RbNa$_{2}$TaSe$_{4}$ (space group I$\bar{4}$2m), substitutional As on the Se site, 1 in 16 | DFT (r2SCAN) | net spin moment of the cell 0.999 μB | largest spin moment on one atom 0.311 μB
K$_{2}$MgC$_{2}$O$_{6}$ (space group R$\bar{3}$m), substitutional Al on the C site, 1 in 8 | BLYP (remark: doubtful: the moment doesn't fit the electron count, so bands are partly filled on this k-mesh) | net spin moment of the cell 0.663 μB | largest spin moment on one atom 0.107 μB
double perovskite Pb$_{2}$CoTeO$_{6}$ (space group C2/m), neutral vacant O site (site 1 of 2), 30-atom cell | DFT (r2SCAN) | net spin moment of the cell 9 μB | largest spin moment on one atom 2.616 μB
AgCuF$_{6}$ (space group P312), neutral vacant F site, 24-atom cell | DFT (PBEsol) (remark: doubtful: the moment doesn't fit the electron count, so bands are partly filled on this k-mesh) | net spin moment of the cell 0.680 μB | largest spin moment on one atom 0.606 μB
ordered NaBr$_{0.2}$I$_{0.8}$ (space group I4/mmm), substitutional Se on the I site (site 2 of 2), 1 in 12 | DFT (r2SCAN) | net spin moment of the cell 1 μB | largest spin moment on one atom 0.696 μB
K$_{2}$AsHF$_{6}$ (space group P1), neutral vacant K site (6-fold site), 30-atom cell | N12 | net spin moment of the cell 1 μB | largest spin moment on one atom 0.281 μB
Fe$_{4}$CoGe$_{2}$ (space group R$\bar{3}$m), neutral vacant Ge site, 28-atom cell | HSEsol (remark: doubtful) | net spin moment of the cell 52.3 μB
1T-HfSe2 (space group P-3m1), Re substituting for Hf, 1 in 18 | mBEEF | net spin moment of the cell 3 μB | largest spin moment on one atom 2.266 μB